{"compound": "gaseous Ni(CO)2(thf)", "system": "name: dicarbonyl(tetrahydrofuran)nickel", "method": "ωB97X-D3(BJ)", "Ni-C distance (center to ligand) [Å]": 1.765, "Ni-O distance (center to ligand) [Å]": 2.026, "C-Ni-C angle [degrees]": 121, "C-Ni-O angle [degrees]": 120}
{"compound": "transition state of the gas-phase protolysis Ni(CH2CHCH2)Cp + HCOOH → Ni(HCOO)Cp + CH3CHCH2", "system": "on the S = 0 spin surface", "method": "ωB97X-D3(BJ)", "remark": "spin-contaminated", "Ni-C distance (breaking bond) [Å]": 2.01, "Ni-C Mayer bond order (breaking bond)": 0.99, "H-O distance (breaking bond) [Å]": 1.17, "H-O Mayer bond order (breaking bond)": 0.52, "Ni-O distance (forming bond) [Å]": 1.97, "Ni-O Mayer bond order (forming bond)": 0.44}
{"compound": "reactant adduct in the vapor-phase ligand-exchange step Ni(CH2CHCH2)2 + Zn(C2H5)2 → Ni(CH2CHCH2)(C2H5) + Zn(CH2CHCH2)(C2H5)", "system": "total electron spin 0", "method": "ωB97X-D3(BJ)", "Ni-C distance (bond that the reaction breaks) [Å]": 1.99, "Ni-C Mayer bond order (bond that the reaction breaks)": 1.76, "Zn-C distance (bond that the reaction breaks) [Å]": 1.99, "Zn-C Mayer bond order (bond that the reaction breaks)": 0.96, "Ni-C distance (bond that the reaction forms) [Å]": 3.40, "Ni-C Mayer bond order (bond that the reaction forms)": 0.00}
{"compound": "post-reactive complex for Ni(CH2CHCH2)2 + SiH4 → Ni(CH2CHCH2)(SiH3) + CH3CHCH2 (silylation, gas phase)", "system": "total electron spin 0", "method": "ωB97X-D3(BJ)", "Ni-C distance (bond that the reaction breaks) [Å]": 2.00, "Ni-C Mayer bond order (bond that the reaction breaks)": 1.22, "H-Si distance (bond that the reaction breaks) [Å]": 4.25, "H-Si Mayer bond order (bond that the reaction breaks)": 0.00, "Ni-Si distance (bond that the reaction forms) [Å]": 2.24, "Ni-Si Mayer bond order (bond that the reaction forms)": 0.72}
{"compound": "gaseous Ni(CO)3(thf)", "system": "thf: tetrahydrofuran", "method": "PBE0-D3(BJ)", "Ni-C distance (centre to ligand) [Å]": 1.779, "Ni-O distance (centre to ligand) [Å]": 2.164, "intrinsic atomic orbital charge on the central Ni [e]": 0.61, "Bader charge on the central Ni [e]": 0.53}
{"compound": "gaseous NiCpF", "system": "name: (cyclopentadienyl)fluoronickel", "method": "ωB97X-D3(BJ)", "Ni-C distance (center to ligand) [Å]": 2.147, "Ni-F distance [Å]": 1.766, "Cp-Ni-F angle [degrees]": 180}
{"compound": "the gas-phase protolysis Ni(CH2CHCH2)Cp + HCOOH → Ni(CH2CHCH2)(HCOO) + CpH", "method": "ωB97X-D3(BJ)", "Ni-C distance (reacting bond in the first reactant) [Å]": 2.08, "Ni-C Mayer bond order (reacting bond in the first reactant)": 1.74, "Hirshfeld charge on the Ni in the first reactant [e]": 0.10, "H-O distance (reacting bond in the second reactant) [Å]": 0.97, "H-O Mayer bond order (reacting bond in the second reactant)": 0.95}
{"compound": "gas-phase silylation Ni(CH2CHCH2)Cp + SiH4 → Ni(CH2CHCH2)(SiH3) + CpH", "method": "ωB97X-D3(BJ)", "Ni-C distance (reacting bond in the first reactant) [Å]": 2.08, "Ni-C Mayer bond order (reacting bond in the first reactant)": 1.74, "Hirshfeld charge on the Ni in the first reactant [e]": 0.10, "H-Si distance (reacting bond in the second reactant) [Å]": 1.48, "H-Si Mayer bond order (reacting bond in the second reactant)": 0.96}
{"compound": "gas-phase ligand exchange Ni(CH2CHCH2)Cp + Zn(C2H5)2 → Ni(C2H5)Cp + Zn(CH2CHCH2)(C2H5)", "method": "ωB97X-D3(BJ)", "Ni-C distance (reacting bond in the first reactant) [Å]": 1.94, "Ni-C Mayer bond order (reacting bond in the first reactant)": 1.96, "Hirshfeld charge on the Ni in the first reactant [e]": 0.10, "Zn-C distance (reacting bond in the second reactant) [Å]": 1.96, "Zn-C Mayer bond order (reacting bond in the second reactant)": 0.97, "Hirshfeld charge on the Zn in the second reactant [e]": 0.48}
{"compound": "gaseous Ni(CO)⁺", "system": "doublet, cation of: carbonylnickel", "method": "ωB97X-D3(BJ)", "Ni-C distance [Å]": 1.920}
{"compound": "product complex of the gas-phase protolysis Ni(CH2CHCH2)Cp + HCl → Ni(CH2CHCH2)Cl + CpH", "system": "total electron spin 0", "method": "ωB97X-D3(BJ)", "Ni-C distance (bond that the reaction breaks) [Å]": 2.16, "Ni-C Mayer bond order (bond that the reaction breaks)": 0.80, "H-Cl distance (bond that the reaction breaks) [Å]": 4.95, "H-Cl Mayer bond order (bond that the reaction breaks)": 0.00, "Ni-Cl distance (bond that the reaction forms) [Å]": 2.18, "Ni-Cl Mayer bond order (bond that the reaction forms)": 0.80}
{"compound": "transition state of the gas-phase ligand exchange NiCp2 + AlH3 → NiHCp + AlH2Cp", "system": "on the triplet potential energy surface, elementary step 1 of 2", "method": "ωB97X-D3(BJ)", "Ni-C distance (bond that the reaction breaks) [Å]": 2.12, "Ni-C Mayer bond order (bond that the reaction breaks)": 1.33, "Al-H distance (bond that the reaction breaks) [Å]": 1.60, "Al-H Mayer bond order (bond that the reaction breaks)": 0.87, "Ni-H distance (bond that the reaction forms) [Å]": 2.53, "Ni-H Mayer bond order (bond that the reaction forms)": 0.08}
{"compound": "gaseous Ni(C2H4)⁺", "system": "doublet, cation of: (ethylene)nickel", "method": "ωB97X-D3(BJ)", "Ni-C distance (center to ligand) [Å]": 2.108}
{"compound": "product complex of the gas-phase protolysis NiCp2 + CH3OH → Ni(CH3O)Cp + CpH", "system": "multiplicity = 3", "method": "ωB97X-D3(BJ)", "Ni-C distance (bond that the reaction breaks) [Å]": 2.51, "Ni-C Mayer bond order (bond that the reaction breaks)": 0.38, "H-O distance (bond that the reaction breaks) [Å]": 5.04, "H-O Mayer bond order (bond that the reaction breaks)": 0.00, "Ni-O distance (bond that the reaction forms) [Å]": 1.81, "Ni-O Mayer bond order (bond that the reaction forms)": 0.89}
{"compound": "Ni(CH2CHCH2)Cp + AlH3 → NiHCp + AlH2(CH2CHCH2) (ligand exchange, gas phase)", "method": "ωB97X-D3(BJ)", "Ni-C distance (reacting bond in the first reactant) [Å]": 1.94, "Ni-C Mayer bond order (reacting bond in the first reactant)": 1.96, "Hirshfeld charge on the Ni in the first reactant [e]": 0.10, "Al-H distance (reacting bond in the second reactant) [Å]": 1.59, "Al-H Mayer bond order (reacting bond in the second reactant)": 0.95, "Hirshfeld charge on the Al in the second reactant [e]": 0.49}
{"compound": "gaseous NiCp2", "method": "PBE0-D3(BJ)", "Ni-C distance (centre to ligand) [Å]": 2.182, "intrinsic atomic orbital charge on the central Ni [e]": 1.17, "Bader charge on the central Ni [e]": 0.85}